Calculated properties

Q: What does HSE give for the Ti_{Al}–Mg_{Al} pair in w-aluminium nitride (charge +1, spin 1/2, about Cs symmetry, nucleus: N with 4 Al at 1.89 to 1.90 Å, 2.9 Å from the atom with the most spin, mean of 2 alike)?
A: The ¹⁴N principal hyperfine coupling constant (smallest in magnitude) is -0.66 MHz, the ¹⁴N A-tensor eigenvalue of intermediate magnitude is -0.70 MHz, the largest-magnitude principal component of the nitrogen-14 hyperfine interaction is 9.05 MHz and the core-polarization contribution to the ¹⁴N isotropic hyperfine coupling constant is -3.13 MHz.